- Rh<sub>3</sub>Al<sub>2</sub>B<sub>2</sub> in Cmmm: Meep, on r²SCAN wire-grid extinction ratio at 365 nm 19.2 dB, wire-grid transmittance at 365 nm 67 %
- Y3TiN4 in Cmmm: Meep, on r²SCAN wire-grid extinction ratio at 365 nm 15.1 dB, wire-grid transmittance at 365 nm 71 %
- Cd<sub>2</sub>Mn<sub>3</sub>O<sub>8</sub> in C2/m, gap: G0W0, wavelength: 365, period: 100, width: 30, height: 150: Meep, on r²SCAN+U with the gap of VASP's G₀W₀@r²SCAN wire-grid extinction ratio at 365 nm 2.2 dB, wire-grid transmittance at 365 nm 93 %
- gamma-CoV2O6 in P-1: Meep, on r²SCAN+U with the gap of HSE06 wire-grid extinction ratio at 365 nm 7.2 dB, wire-grid transmittance at 365 nm 85 %
- LiNpRh2 in Fm-3m: Meep, on r²SCAN wire-grid extinction ratio at 365 nm 33.1 dB, wire-grid transmittance at 365 nm 66 %
- Fe<sub>2</sub>VSi in Fm-3m: Meep, on r²SCAN wire-grid extinction ratio at 365 nm 34.6 dB, wire-grid transmittance at 365 nm 68 %
- HfZr<sub>3</sub> in P-6m2: Meep, on r²SCAN wire-grid extinction ratio at 365 nm 28.8 dB, wire-grid transmittance at 365 nm 69 %
- CuAu<sub>6</sub>Zn<sub>2</sub> in P4<sub>2</sub>/mnm: Meep, on r²SCAN wire-grid extinction ratio at 365 nm 19.4 dB, wire-grid transmittance at 365 nm 63 %